Simulation summary

formula; case; method; remark; ion-clamped dielectric constant perpendicular to c; ε∞ (E ∥ c)
gallium-doped wurtzite Al0.67Sc0.33N (25% of cation sites); fully relaxed Al20Sc16Ga12N48 supercell, one special quasi-random structure; r2SCAN meta-GGA; the same calculation in r2SCAN+rVV10 missed its lab check; 5.23; 5.45